We ran DFT-HSE06 on a Si vacancy near the interface of SiO2 on 4H-SiC(1-100) (3.7 Å into the 4H-SiC from interface 1, at a site bonded to 4 C) (remark: one site in one model; this method missed its lab check) and found that its vertical charge transition level (charge -2 to -3) above the valence-band maximum of 4H-SiC is 3.22 eV, its relaxation energy after the vertical transition from charge -2 to -3 is 0.36 eV, its vertical charge transition level (charge -3 to -2) above the valence-band maximum of 4H-SiC is 2.50 eV, its relaxation energy after the vertical transition from charge -3 to -2 is 0.35 eV and its ΔQ = (Σ mi ΔR_i²)^½ between charge states -2 and -3 is 0.9 amu^½ Å.